Calculated properties

| Crystal | Symmetry | Functional | Result |
|---|---|---|---|
| Pd₂LuSi₂ | I4/mmm | r²SCAN | CIE L* 78; CIE a* 3; yellowness (b*) 10; C* value in CIELAB color space 11 |
| Zn₂Mg₄Ba | Cmmm | r²SCAN | reflectivity at 450 nm 70 %; reflectivity at 550 nm 66 %; reflectivity at 633 nm 74 %; reflectivity at 650 nm 75 % |